crystal  symmetry  experimental value  functional  result
monoclinic NaFe(PO₄)F  C2/c, monoclinic  -  r2SCAN+U shifted to the HSE06 gap  refractive index in the long-wavelength limit 1.73; high-frequency dielectric constant 2.99; n(589 nm) 1.78; long-wavelength birefringence 0.086; 589 nm birefringence 0.114; Abbe value 21
Na4Pd(PO4)2  C2/m  -  r2SCAN shifted to the HSE06 gap  refractive index in the long-wavelength limit 1.64; high-frequency dielectric constant 2.69; n(589 nm) 1.66; long-wavelength birefringence 0.192; 589 nm birefringence 0.218; Abbe value 37
KFe(NO3)(PO4)  P-1  -  r2SCAN+U shifted to the HSE06 gap  refractive index in the long-wavelength limit 1.69; high-frequency dielectric constant 2.84; n(589 nm) 1.72; long-wavelength birefringence 0.119; 589 nm birefringence 0.124; Abbe value 24
Ba3NpHf2O9  P-3m1  -  r2SCAN shifted to the HSE06 gap  refractive index in the long-wavelength limit 1.98; high-frequency dielectric constant 3.91; n(589 nm) 2.01; long-wavelength birefringence 0.003; 589 nm birefringence 0.004; Abbe value 41
SrPbF4  P4/mmm  -  r2SCAN shifted to the HSE06 gap  refractive index in the long-wavelength limit 1.64; high-frequency dielectric constant 2.70; n(589 nm) 1.66; long-wavelength birefringence 0.001; 589 nm birefringence 0.002; Abbe value 47
monoclinic ordered Ba₀.₂₅Sr₀.₅Ca₀.₂₅S  P2/m, monoclinic  -  r2SCAN+rVV10 shifted to the HSE06 gap  refractive index in the long-wavelength limit 2.10; high-frequency dielectric constant 4.42; n(589 nm) 2.19; long-wavelength birefringence 0.003; 589 nm birefringence 0.005; Abbe value 17
monoclinic CsUO₃Cl  P2₁/m, monoclinic  -  r2SCAN shifted to the HSE06 gap  refractive index in the long-wavelength limit 1.81; high-frequency dielectric constant 3.27; n(589 nm) 1.85; long-wavelength birefringence 0.081; 589 nm birefringence 0.098; Abbe value 24
rhombohedral GaCrTi₃Se₈  R3m, rhombohedral  -  r2SCAN shifted to the HSE06 gap  refractive index in the long-wavelength limit 3.25; high-frequency dielectric constant 10.5; n(589 nm) 3.55; long-wavelength birefringence 0.111; 589 nm birefringence 0.328; direct absorption onset at α = 1 μm⁻¹ 1.28 eV
monoclinic C₁₂H₁₃Br₂OP  Cc, monoclinic  -  r2SCAN+rVV10 shifted to the HSE06 gap  refractive index in the long-wavelength limit 1.79; high-frequency dielectric constant 3.22; n(589 nm) 1.84; long-wavelength birefringence 0.133; 589 nm birefringence 0.136; Abbe value 24
orthorhombic Sr₂VMoO₆  Cmmm, orthorhombic  -  r2SCAN+U shifted to the HSE06 gap  refractive index in the long-wavelength limit 3.04; high-frequency dielectric constant 9.23; n(589 nm) 2.51; long-wavelength birefringence 0.854; 589 nm birefringence 2.153; direct absorption onset at α = 1 μm⁻¹ 1.13 eV
monoclinic BaPd(NO₂)₄·H₂O  P2₁/c, monoclinic  -  r2SCAN shifted to the HSE06 gap  refractive index in the long-wavelength limit 1.81; high-frequency dielectric constant 3.28; n(589 nm) 1.86; long-wavelength birefringence 0.082; 589 nm birefringence 0.082; Abbe value 20
triclinic C₂₄H₃₂Cl₄N₈O₂Pt  P1̄, triclinic  -  r2SCAN+rVV10 shifted to the HSE06 gap  refractive index in the long-wavelength limit 1.79; high-frequency dielectric constant 3.21; n(589 nm) 1.86; long-wavelength birefringence 0.157; 589 nm birefringence 0.210; Abbe value 14
monoclinic lead telluride  Cm, monoclinic  PbTe (Fm-3m): refractive index 5.8, electronic permittivity 32.8 (low temperature)  r2SCAN+rVV10 shifted to the HSE06 gap  refractive index in the long-wavelength limit 3.86; high-frequency dielectric constant 14.9; n(589 nm) 5.66; long-wavelength birefringence 0.364; 589 nm birefringence 0.414; direct absorption onset at α = 1 μm⁻¹ 1.47 eV
triclinic Cs₂BaPu₃O₁₂  P1̄, triclinic  -  r2SCAN shifted to the HSE06 gap  refractive index in the long-wavelength limit 2.09; high-frequency dielectric constant 4.36; n(589 nm) 2.20; long-wavelength birefringence 0.087; 589 nm birefringence 0.179; direct absorption onset at α = 1 μm⁻¹ 2.74 eV
triclinic C₃₀H₂₂Co₂N₄O₁₀  P1̄, triclinic  -  r2SCAN+rVV10 shifted to the HSE06 gap  refractive index in the long-wavelength limit 1.84; high-frequency dielectric constant 3.37; n(589 nm) 1.89; long-wavelength birefringence 0.446; 589 nm birefringence 0.513; Abbe value 20
monoclinic CaTiVO₅  C2/c, monoclinic  -  r2SCAN+U shifted to the HSE06 gap  refractive index in the long-wavelength limit 2.15; high-frequency dielectric constant 4.61; n(589 nm) 2.31; long-wavelength birefringence 0.105; 589 nm birefringence 0.154; direct absorption onset at α = 1 μm⁻¹ 2.18 eV